Computed values

SiO₂/Si₀.₇₅Ge₀.₂₅(110) strained to Si, Si dangling bond (backed by three Si, a centre of the Pb family) with N in place of the Si near the interface, 1.0 Å into the Si0.75Ge0.25 from interface 1
functional: r2SCAN
remark: one site in one model; one charge is only metastable; the same calculation in HSE06 missed its lab check
thermodynamic charge transition level ε(0/-2) referenced to the Si₀.₇₅Ge₀.₂₅ valence band maximum: 1.28 eV